Computed values

Q: What does harmonic transition-state theory on r2SCAN+rVV10//rev-vdW-DF2 give for the reaction Ti(N(CH3)2)2Cl2* + Al(N(CH3)2)2* → Al(N(CH3)2)2Cl* + Ti(N(CH3)2)2Cl* on Al-terminated Al3Ti(110) (remark: the same calculation in rev-vdW-DF2 missed its lab check on barriers; may include the slab's own magnetism)?
A: The log10 of the forward reaction rate per site in s⁻¹ at unit coverages and 200 °C is 3.7, the log10 of the forward reaction rate per site in s⁻¹ at unit coverages and 300 °C is 5.3, the log10 of the forward reaction rate per site in s⁻¹ at unit coverages and 400 °C is 6.5 and the 300 °C reverse rate constant per site at unit coverages, log10(k/s⁻¹) is 2.5.

Task: estimate the harmonic transition-state theory on rev-vdW-DF2 result for the reaction Zn(C2H5)* + H* → Zn* + C2H6* on Ru(0001) precovered with 11.8 O per nm² (surface cell area 1.02 nm²) (remark: this method missed its lab check on clean surfaces' barriers; the barrier may be too low, as DFT didn't follow the whole path; DFT didn't follow the whole path).
Answer: log10 of the forward reaction rate per site in s⁻¹ at unit coverages and 200 °C -2.3, log10 of the forward reaction rate per site in s⁻¹ at unit coverages and 300 °C 0.3, log10 of the forward reaction rate per site in s⁻¹ at unit coverages and 400 °C 2.2 and 300 °C reverse rate constant per site at unit coverages, log10(k/s⁻¹) 1.5